DFT results

derived from AMSET without the carriers' screening of phonons (r2SCAN's bands fitted to HSE06's, with spin-orbit coupling), and from the phonons' Boltzmann equation (r2SCAN+rVV10) predicts that chalcopyrite AlLiTe2 has a figure of merit zT at 600 K and optimal electron doping, with κl scaled from its 300 K value of 0.258.

DFT-r2SCAN gives CuPdCa2 (space group P21/m) an intraband plasma energy at the r2SCAN level of 4.29 eV, a line resistivity at 8 nm linewidth and 300 K (square cross-section, r2SCAN) of 15.0 μΩ-cm, an electron-phonon resistivity at 77 K in the Ziman approximation of 1.70 μΩ-cm, a Drude relaxation time at 300 K (r2SCAN) of 29.2 fs, a temperature coefficient of the phonon-limited resistivity at 300 K in r2SCAN of 0.351 % per K and a maximum-to-minimum directional resistivity ratio from the r²SCAN functional of 2.78.

DFT-r2SCAN gives LaCu2In (space group Fm-3m) a B0 of 79 GPa.

DFT-r2SCAN predicts that the Sc2O2Se(10-10) surface (space group P63/mmc) has a surface energy σ of 0.76 J m-2.